Simulation summary

formula	symmetry	functional	volume [Å³ per atom]
ordered Sc2Sn0.125Ge1.875O7	R-3m, rhombohedral	r2SCAN meta-GGA	10
As3 Se1 Zr2	P4mm, tetragonal	DFT (PBEsol)	19